DFT results

| compound | symmetry | case | method | result |
|---|---|---|---|---|
| ordered AuInTe1.75Se0.25 | Cm | - | GAM | me* 0.25 m_0 |
| YZrCo2 | P4/mmm | (110) surface plane, 4.5 Å film | HSE12s | calculated Eg 0.00 eV |
| SrCuAs | P-6m2 | (11-20) surface, 6.2 Å film | HSE06 hybrid DFT | calculated Eg 0.49 eV |
| BaCoP2O7 | P-1 | P-site Ge (GeP) (site 1 of 2), 1 in 12 | HISS | calculated energy separation between the highest filled and lowest empty states 1.727 eV; total spin moment ms of the cell 19 Bohr magnetons; maximum local spin moment 3.183 Bohr magnetons |
| Ga2S2Te | - | sheet | DFT (PBEsol) | electronic DOS in a window of about ±0.4 eV centered on the Fermi energy 0.266 states/eV per atom |
| HfCoSi | Pnma | Bi substituting for Co, 1 in 8 | SOGGA11 | electronic DOS in a window of about ±0.4 eV centered on the Fermi energy 0.645 states/eV per atom |
| ZrWO4 | I4_1/amd | neutral Ne interstitial defect (Ne_i), 24-atom cell | r2SCAN+SOC | electronic DOS in a window of about ±0.4 eV centered on the Fermi energy 0.599 states/eV per atom |
| Sc2TiB6 | P-31m | Sc-site Hf (HfSc), 1 in 12 | DFT-LDA | electronic DOS in a window of about ±0.4 eV centered on the Fermi energy 0.263 states/eV per atom |